Compound	Symmetry	System	Method	Remark	Work function [eV]
CaHf2Ir2	I4/mmm	(100) surface, 4.4 Å film	vdW-DF-cx	-	2.74
(110)-oriented Sc4RhPd3 surface	P4/mmm, No. 123	4.5 Å thick	HSE06	-	3.39
(100)-oriented TaCo4Al3 surface	I4/mmm, No. 139	10.2 Å thick	HSE12	doubtful	4.46
Au6Cu5In	-	(001) film, about 13 Å thick ({110} on the underlying cubic axes), with Pt for the outermost Au	PBEsol	-	5.18
(100)-oriented Ti8ZnSb2 surface	C2/m, No. 12	13.5 Å thick	PBEsol	-	4.14
(111)-oriented Pd2Ni6N surface	Fm-3m, No. 225	8.4 Å thick	r2SCAN	-	5.17
(11-20)-oriented CaCu2Al surface	R3m, No. 160	8.3 Å thick	PBEsol	-	3.83
(100)-oriented Co7Cu surface	Imm2, No. 44	3.7 Å thick	r2SCAN	-	4.36
(110)-oriented NiAgAl2 surface	P4/mmm, No. 123	6.1 Å thick	PBEsol	-	4.63
(001)-oriented Ag3In surface	Pmmn, No. 59	10.2 Å thick	r2SCAN	-	4.27
(11-20)-oriented Mg6Ir2Ag surface	P-3m1, No. 164	4.5 Å thick	HISS	-	3.36
(100)-oriented RbK2OsO4 surface	I-4m2, No. 119	15.8 Å thick	r²SCAN+rVV10	-	3.61
RhNi3Al4	P4/mmm	(110) surface, 4.1 Å film	r2SCAN	-	4.81
(101)-oriented HfZr4C4 surface	I4/m, No. 87	11.8 Å thick	HSE06	-	2.86
YZrGe	-	(100) surface slab, film thickness ~8 Å, plane indexed on the ordered lattice	WC	-	2.75
(100)-oriented IrCu surface	C2/m, No. 12	17.1 Å thick	r²SCAN+SOC	-	5.19